r²SCAN run on YbAgSn (space group P-6m2) finished: real part of the dielectric function at 633 nm = 2.3, imaginary part of the dielectric constant at a wavelength of 633 nm = 25
r²SCAN run on La₃Mg₂Ga₉ (space group Immm, orthorhombic) finished: real part of the dielectric function at 633 nm = -0.92, imaginary part of the dielectric constant at a wavelength of 633 nm = 28
r²SCAN+rVV10 run on Th6Sb3AsP2 (space group C2/m) finished: real part of the dielectric function at 633 nm = 4.8, imaginary part of the dielectric constant at a wavelength of 633 nm = 6.3
r²SCAN run on Sc₅GeS₄ (space group I4/m, tetragonal) finished: real part of the dielectric function at 633 nm = 4.4, imaginary part of the dielectric constant at a wavelength of 633 nm = 5.8
r²SCAN run on RhAu₇ (space group Fm3̄m, cubic) finished: real part of the dielectric function at 633 nm = -15, imaginary part of the dielectric constant at a wavelength of 633 nm = 15
r²SCAN run on Ta₄Rh₅ (space group I4/mmm, tetragonal) finished: real part of the dielectric function at 633 nm = 16, imaginary part of the dielectric constant at a wavelength of 633 nm = 30
r²SCAN run on ZrNiPtIn (space group F4̄3m, cubic) finished: real part of the dielectric function at 633 nm = 3.4, imaginary part of the dielectric constant at a wavelength of 633 nm = 16
r²SCAN run on Sr₃Ga₄Si₂ (space group C2/m, monoclinic) finished: real part of the dielectric function at 633 nm = 15, imaginary part of the dielectric constant at a wavelength of 633 nm = 14
r²SCAN+rVV10 run on SiTeSe (space group C2/m, monoclinic) finished: real part of the dielectric function at 633 nm = 2.2, imaginary part of the dielectric constant at a wavelength of 633 nm = 3.0
r²SCAN run on Rh3PtSn4 (space group Pm) finished: real part of the dielectric function at 633 nm = -2.7, imaginary part of the dielectric constant at a wavelength of 633 nm = 19
r²SCAN run on LaPdAl₆ (space group P4/mmm, tetragonal) finished: real part of the dielectric function at 633 nm = 1.5, imaginary part of the dielectric constant at a wavelength of 633 nm = 26
r²SCAN run on V2CuGa (space group P4/mmm) finished: real part of the dielectric function at 633 nm = 14, imaginary part of the dielectric constant at a wavelength of 633 nm = 23
r²SCAN run on Nb₄BTe₅ (space group C2/m, monoclinic) finished: real part of the dielectric function at 633 nm = 8.1, imaginary part of the dielectric constant at a wavelength of 633 nm = 13
r²SCAN run on La₂YSnC (space group P4/mmm, tetragonal) finished: real part of the dielectric function at 633 nm = 7.0, imaginary part of the dielectric constant at a wavelength of 633 nm = 14
r²SCAN run on Y2HfRh2 (space group P4/mbm) finished: real part of the dielectric function at 633 nm = 3.0, imaginary part of the dielectric constant at a wavelength of 633 nm = 18
r²SCAN run on Ti₂CrRu (space group P4/mmm, tetragonal) finished: real part of the dielectric function at 633 nm = 20, imaginary part of the dielectric constant at a wavelength of 633 nm = 26